{"compound": "SiFI3 on the Si-terminated (110) surface of Mo3Si", "method": "detailed balance with unit sticking on optB88-vdW//rev-vdW-DF2", "remark": "the same calculation in rev-vdW-DF2 missed its lab check on binding energies; some starts fell apart, so it may be short-lived", "log10 of the desorption rate constant in s⁻¹ (200 °C)": -7.0, "log10 of the desorption rate constant in s⁻¹ (300 °C)": -2.8, "log10 of the desorption rate constant in s⁻¹ (400 °C)": 0.1}
{"compound": "an O vacancy in amorphous In-Ga-Zn oxide (In:Ga:Zn = 1:3:6)", "system": "mean over sites", "method": "HSE06 (relaxed in HSE06)", "remark": "a learned potential made the glass; probably too shallow; leaves out levels buried in the valence band, so may be too shallow; some of its traps are shallow in r2SCAN, and may ionise in a larger cell", "filled Kohn-Sham defect level relative to the conduction band minimum (charge 0) [eV]": -1.71}
{"compound": "aqueous Si(SiH3)2F-H", "system": "before any attack on the bond shown by the dash", "method": "B3LYP-D4/C-PCM", "Si-H distance (bond to the leaving group) [Å]": 1.486}
{"compound": "a-InGaZnO4 at a low density of 5.24 g/cm³", "system": "In atom (bonded to 5 O; 3.32 Å from the defect) at an O vacancy (charge 0; the missing O was bonded to 2 Ga and 1 Zn; nearest metals Ga at 1.4 Å, Ga at 1.6 Å, Zn at 2.2 Å, Ga at 3.3 Å and In at 3.3 Å)", "method": "r²SCAN", "remark": "such values missed their lab check, which had only other elements; a learned potential made the glass", "quadrupole coupling C_Q of ¹¹⁵In [MHz]": 256, "field-gradient asymmetry η": 0.85}